Simulation summary

AlB2-type scandium diboride / r²SCAN / DOS within ~0.2 eV of E_F: 0.281 states/eV per atom / Fermi velocity averaged over the Fermi surface: 6.316 10⁵ m/s